Simulation summary

formula	symmetry	case	theory	remark	result	observed
Al2 Mg1 S2 Se2	P2	-	PET-MAD-S 1.6+D3(BJ) (machine-learned potential)	-	transverse sound velocity vt of the polycrystalline aggregate 2.872 km s⁻¹; Debye temperature from elastic wave velocities 334.7 K	-
ordered Ge0.5Si0.5C	P-6m2	pressurized to 3 GPa	PET-OMAD-S+D3(BJ) (machine-learned potential)	-	cell volume per atom 13.0 Å³/atom	-
Nb1 Ni2	Cmcm	-	SevenNet-0 (machine-learned potential)	-	cell volume per atom 13.1 Å³/atom	-
Cr1 Ni5	Cmmm	-	MACE-MPA-0 (machine-learned potential)	-	cell volume per atom 11.1 Å³/atom	-
beta-digallium triselenide	Cc	-0.8% (001) biaxial strain	GGA-PBEsol	-	elastic strain energy 0.784 meV atom⁻¹; average in-plane normal stress (+ tensile, − compressive) -0.661 GPa	-
N1 V6	P-31m	-	r2SCAN meta-GGA	-	cell volume per atom 12.4 Å³/atom	-
Cu1 In2 Sn1 Sr1	I4mm	constrained to the SrAgIn2Sn lattice	HSE06 hybrid DFT	-	calculated bandgap energy 0.00 eV	-
Ba2 Hf1 O1 S3	Immm	-	r2SCAN+D3(BJ)	-	cell volume per atom 23.9 Å³/atom	-
Au1 K2 Li1 S2	C2/m	-	r2SCAN+D3(BJ)	-	lowest zone-centre optic mode frequency (negative when imaginary) -52.78 1/cm; average high-frequency dielectric constant 3.511; mean long-wavelength refractive index 1.874	-
Ag1 H3 Pd1	P63/mmc	-	GGA-PBEsol	-	bulk modulus 87 GPa	-
Au2 Ge1 S4 Zn1	I-4	-	GGA-PBEsol	-	heat of formation -0.26 eV/atom	-
LaGaZn	C2/m	on the lattice of LaGaAl	r2SCAN meta-GGA	-	EPC constant λ 0.798; electron mean free path (EMFP) at 300 K 2.795 nm	-
β-PtO2	Pnnm	-3% uniaxial strain along [001]	WC	without LO-TO splitting	top zone-centre optical mode 708 1/cm	unstrained PtO2 (α, P-3m1): highest zone-centre phonon 560 cm⁻¹ (Eg, highest of Raman-active modes only, Raman scattering)
Li2CdBr4	P-42m	-	PBEsol+U+D3(BJ)-ATM	-	cell volume per atom 26.4 Å³/atom	-
Cd2Zr3O8	C2/m	-2.4% uniaxial strain along [001], other dimensions held	r2SCAN meta-GGA	-	static relative permittivity 16.8	-
C5 Nb1 Si4	I-4	-	HSE06 hybrid DFT	-	heat of formation 0.01 eV/atom	-